First-principles data

According to r²SCAN+D3(BJ)+SOC, C3H3BrN2S3 (P21/m) has a heat of formation of 0.11 eV atom⁻¹.

At the TM level, MgCdSe2 (I-42d) shows a heat of formation of -0.88 eV atom⁻¹.

At the r²SCAN level, In$_{3}$Al$_{2}$P$_{5}$ (R$\bar{3}$m) shows a heat of formation of -0.18 eV atom⁻¹.

At the MACE-MPA-0 (machine-learned potential) level, InB$_{3}$AsSb$_{3}$ (Amm2) shows a heat of formation of 0.37 eV atom⁻¹.

At the MACE-MPA-0 (machine-learned potential) level, Pd$_{8}$Cd (I4/mmm) shows a heat of formation of -0.12 eV atom⁻¹.

At the r²SCAN level, PbCd$_{2}$ZnSe$_{4}$ (Pm) shows a heat of formation of -0.67 eV atom⁻¹.

According to PET-MAD-S 1.6 (machine-learned potential), La2W (I4/mmm) has a heat of formation of 0.59 eV atom⁻¹.

At the LDA level, 1T-silicon ditelluride (P$\bar{3}$m1) shows a heat of formation of 0.02 eV atom⁻¹.

At the PET-OMAD-S (machine-learned potential) level, Ga2AlN3 (C222) shows a heat of formation of -0.90 eV atom⁻¹.

According to PET-MAD-S 1.6 (machine-learned potential), Zr$_{3}$TiV$_{2}$Ge$_{4}$ (Amm2) has a heat of formation of -0.69 eV atom⁻¹.

At the MACE-MPA-0 (machine-learned potential) level, Mg$_{4}$Hg$_{2}$SeTe$_{5}$ (Cm) shows a heat of formation of -0.70 eV atom⁻¹.

According to GGA-PBEsol, Zr$_{2}$PtNiGe$_{2}$ (R3m) has a heat of formation of -0.92 eV atom⁻¹.

At the r²SCAN level, Zn$_{7}$CuO$_{8}$ (P4/mmm) shows a heat of formation of -1.41 eV atom⁻¹.

According to AM05, Mg$_{2}$SSe (I$\bar{4}$2d) has a heat of formation of -1.30 eV atom⁻¹.

According to PET-OMat-S (machine-learned potential), TaZrW$_{2}$C$_{3}$ (R3m) has a heat of formation of -0.25 eV atom⁻¹.

At the GGA-PBEsol level, BaCu$_{2}$Se$_{4}$ (I4$_{1}$/a) shows a heat of formation of -0.56 eV atom⁻¹.

According to GGA-PBEsol, LaPtCuIn$_{2}$ (P4/nmm) has a heat of formation of -0.54 eV atom⁻¹.

According to PET-OMat-S (machine-learned potential), Pt$_{3}$Pd$_{7}$ (Amm2) has a heat of formation of -0.03 eV atom⁻¹.

At the HSE06 level, TaNb$_{7}$ (Immm) shows a heat of formation of 0.00 eV atom⁻¹.

According to r²SCAN+rVV10, Ti7Cr (I4/mmm) has a heat of formation of 0.16 eV atom⁻¹.

At the GGA-PBEsol level, BaCdZn$_{2}$ (R3m) shows a heat of formation of -0.17 eV atom⁻¹.

At the r²SCAN level, Mg2Cd3S3Se2 (R3m) shows a heat of formation of -1.09 eV atom⁻¹.

At the PET-OMat-S (machine-learned potential) level, SrCaPb2Te4 (Imma) (Imma order with 62% unlike pairs) shows a heat of formation of -1.05 eV atom⁻¹.

At the TM level, AuVF$_{6}$ (R$\bar{3}$) shows a heat of formation of -2.12 eV atom⁻¹.

At the AM05 level, LaTaN$_{2}$O (Fmmm) (relaxed from C2/m) shows a heat of formation of -2.15 eV atom⁻¹.

According to PET-OMat-S (machine-learned potential), CsTlIn2Cl4 (P2/m) has a heat of formation of -1.29 eV atom⁻¹.

According to HSE06, TiHfTaSe$_{6}$ (P3m1) (remark: doubtful: it includes the strain energy of another functional's geometry) has a heat of formation of -1.21 eV atom⁻¹.

At the optB88-vdW level, Ir2AgPt3Ni2Al8 (Amm2) (remark: doubtful: it includes the strain energy of another functional's geometry) shows a heat of formation of -0.70 eV atom⁻¹.

According to PET-MAD-S 1.6 (machine-learned potential), ScWF6 (Fm-3m) has a heat of formation of -3.05 eV atom⁻¹.

According to r²SCAN+rVV10, C4Cl6 (C2/m) (remark: doubtful: it includes the strain energy of another functional's geometry) has a heat of formation of 0.06 eV atom⁻¹.

At the MS-PBEl level, Sn$_{9}$Si$_{2}$C (P3m1) shows a heat of formation of 0.40 eV atom⁻¹.

At the r²SCAN level, HfAl$_{4}$C$_{5}$ (R$\bar{3}$m) shows a heat of formation of 0.13 eV atom⁻¹.